Calculated properties

At the r2SCAN+rVV10 level, the band of the umbrella of CH3 bonded to Si (2 modes per cell) at the reacting site after the step N-H* + SiMe2(NMe2)2 → N-SiMe2(NMe2)* + HNMe2 on β-Si3N4(0001) with NH2 and NH coverages of 6.0 and 6.0 nm⁻² (1.5 nm² cell) (remark: such values missed their lab check in r2SCAN+rVV10; the product may have lower forms) shows a harmonic wavenumber (intensity-weighted mean) of 1262 cm-1 and a harmonic wavenumber with D in place of H of 1001 cm-1.
At the HSE06 on r2SCAN+rVV10 geometries level, Y-substituted wurtzite Al0.75Sc0.25N (12.5% cation-site substitution) (stress-free, one quasi-random Al30Sc12Y6N48 cell, uniform polarization reversal through the layered hexagonal structure) (remark: not checked against measurements) shows a switching barrier of 112.9 meV per formula unit.
At the HSE06 hybrid DFT level, C(O) in cubic magnesium oxide [Fm-3m] (charge +3, spin 1/2, about Cs symmetry, nucleus: Mg with 6 O at 1.99 to 2.15 Å and 1 C at 2.40 Å, 2.4 Å from the atom with the most spin) (remark: this charge is never the stable one) shows a quadrupole coupling eQVzz/h of ²⁵Mg of 1.70 MHz, a field-gradient asymmetry η of 0.65 and a net spin on the atom (in its Voronoi cell) of 0.003 electrons.
According to PBEsol ΔSCF on r2SCAN+rVV10 geometries, a C atom (in C3H7ClSi; bonded to 2 H and 2 C) of the adsorbed product of the step O-H* + O-Si(nPr)Cl2* → (O)2Si(nPr)Cl* + HCl (earlier: Si(nPr)Cl3 binds at O-H and loses Cl as HCl) on amorphous SiO2 bearing 4.1 OH groups per square nanometer (coverage 0.69 per nm²) (remark: its lab check passed, but had no case like this; one small patch, and a learned potential made the glass; the surface is metastable, as it has a lower form; the product may have lower forms) has a core-level C 1s binding energy (from the vacuum level of the adsorbate-free surface, calibrated to one measured line) of 290.49 eV.
According to PBEsol on HSE06 geometries, Al(N) in wurtzite aluminum nitride [P63mc] (charge +1, spin 3/2, about C3v symmetry, nucleus: N with 4 Al at 1.86 to 1.91 Å, 3.19 Å from the atom with the most spin, mean of 6 alike) has an isotropic ¹⁴N hyperfine coupling a of 4.86 MHz, an axial ¹⁴N hyperfine coupling b (A∥ = a + 2b) of 1.05 MHz and a net spin on the atom (in its Voronoi cell) of 0.064 electrons.
At the HSE06 hybrid DFT level, Zr3In [Pm-3m] (r2SCAN structure) shows a product ρλ of resistivity and mean free path (constant mean free path) of 14.9 ×10⁻¹⁶ Ω m².
At the transition-state theory with Eckart tunneling on ωB97M-V//ωB97X-D3(BJ) level, the gas-phase reaction Ti(N(CH3)2)4 + C6H5OH → Ti(OC6H5)(N(CH3)2)3 + HN(CH3)2 (second reactant: a molecular model of a phenolic hydroxyl; surface modeled: an oxidised carbon mask, or a resist) (remark: not checked against measurements; overstated, as the saddle lies below the reactants) shows a log10 of the reaction probability per collision (100 °C, high-pressure limit) of -4.3, a log10 of the reaction probability per collision (200 °C, high-pressure limit) of -4.9, a log10 of the reaction probability per collision (300 °C, high-pressure limit) of -5.2 and a log10 of the reaction probability per collision (400 °C, high-pressure limit) of -5.4.
At the HSE06 hybrid DFT level, B on Ga's site next to interstitial H in zinc-blende GaAs [F-43m] (in its lowest form at each charge) shows a relaxation volume (charge -1, Fermi level at the valence band top) of -13.1 Å³, a relaxation volume (charge -1, Fermi level at the conduction band bottom) of -32.0 Å³, a slope of the formation energy with tensile biaxial strain in the (001) plane (charge -1, Fermi level at the valence band top) of 68 meV/%, a slope of the formation energy with tensile strain under uniaxial stress along [110] (charge -1, Fermi level at the valence band top, minimum over orientations) of 0 meV/% and a slope of the formation energy with tensile strain under uniaxial stress along [110] (charge -1, Fermi level at the valence band top, maximum over orientations) of 66 meV/%.